When TaZr3Si3Ge in Pm is calculated with PET-MAD-S 1.6 (machine-learned potential), the bulk modulus B0 is 143 GPa.

When ScGaAl2O6 in Cm is calculated with MACE-MPA-0 (machine-learned potential), the bulk modulus B0 is 163 GPa.

We ran Stillinger-Weber (force field) on zinc-blende ZnS and found that its bulk modulus B0 is 79 GPa. When ZnS (F-43m) is measured, the bulk modulus is 76.5 GPa (sphalerite, isothermal).

When HfTaB2 in P4/mmm is calculated with r2SCAN meta-GGA, the bulk modulus B0 is 219 GPa.

When MnFePt6 in P4/mmm is calculated with PET-OMat-S (machine-learned potential), the bulk modulus B0 is 194 GPa.

When IrO2 in P42/mnm is calculated with GGA-PBEsol, the bulk modulus B0 is 300 GPa.

We ran DFT-LDA on CdI2-type VCl2 (remark: not the ground state) and found that its bulk modulus B0 is 37 GPa. Experiment gives it a bulk modulus of 22.5 GPa.

When bcc V is calculated with r2SCAN meta-GGA, the bulk modulus B0 is 198 GPa. As measured, it has a bulk modulus of 155 GPa (bcc).

When pyrite-type PtSb2 in Pa-3 is calculated with MACE-MPA-0 (machine-learned potential), the bulk modulus B0 is 93 GPa.

When Ti2SSe3 in P3m1 is calculated with rev-vdW-DF2, the bulk modulus B0 is 41 GPa.

We ran r2SCAN meta-GGA on Pb4SSe2Te in Pmmm and found that its bulk modulus B0 is 52 GPa.

We ran SevenNet-0 (machine-learned potential) on AuCu3Sn4 in P2/m and found that its bulk modulus B0 is 81 GPa.

We ran GGA-PBEsol on SnSiO4 in I-4m2 and found that its bulk modulus B0 is 188 GPa.

When PbMg2SSe2 in P-3m1 is calculated with PET-OMAD-S (machine-learned potential), the bulk modulus B0 is 61 GPa.

We ran GGA-PBE on Sc3InN4 in Pm-3m and found that its bulk modulus B0 is 189 GPa.

When CdHgZn2S4 in P3m1 is calculated with Stillinger-Weber (force field), the bulk modulus B0 is 83 GPa.

When In3AlP4 in Pmm2 is calculated with GGA-PBEsol, the bulk modulus B0 is 71 GPa.

When In2GaSb3 in I-4m2 is calculated with revPBE+D3, the bulk modulus B0 is 45 GPa.

We ran MACE-MPA-0 (machine-learned potential) on LaBi3O8 in Cm and found that its bulk modulus B0 is 80 GPa.

When Mg2PCl in R3m is calculated with MACE-MPA-0 (machine-learned potential), the bulk modulus B0 is 31 GPa.

When AuAl2 in Fm-3m (with the lattice vectors of AuGa2) is calculated with GGA-PBE, the bulk modulus B0 is 71 GPa.

When Cd3SeTe2 in I-4m2 is calculated with PBEsol+D3, the bulk modulus B0 is 50 GPa.

We ran rev-vdW-DF2 on Rb2Ca2Cl5Br in Cmmm and found that its bulk modulus B0 is 26 GPa.

When rock-salt BN is calculated with DFT-LDA, the bulk modulus B0 is 413 GPa. In experiments on BN (4-coordinate), the bulk modulus is 369 GPa.

When SrCaZr2O6 in Cmmm is calculated with rigid-ion Morse (force field), the bulk modulus B0 is 170 GPa.

We ran r2SCAN+rVV10 on CoPd in Pm-3m (on the lattice of CoFe) and found that its bulk modulus B0 is 341 GPa.

When GeSi2O6 in C2 is calculated with GGA-PBE, the bulk modulus B0 is 37 GPa.

When L12 Pd3Sn is calculated with GGA-PBEsol (remark: doubtful: differences from other cells or methods may come from unequal k-meshes, smearings or other settings), the bulk modulus B0 is 174 GPa.

We ran PET-MAD-S 1.6 (machine-learned potential) on Ta2N2PCl in Pc and found that its bulk modulus B0 is 151 GPa.

We ran PET-OMAD-S+D3(BJ) (machine-learned potential) on YIn4N5 in I4/m and found that its bulk modulus B0 is 176 GPa.

When LaRu2Zn in P63/mmc is calculated with MACE-MPA-0 (machine-learned potential), the bulk modulus B0 is 121 GPa.

We ran PET-OMat-S (machine-learned potential) on InGaPSb in Pmm2 (with the lattice vectors of InGaAsSb) and found that its bulk modulus B0 is 38 GPa.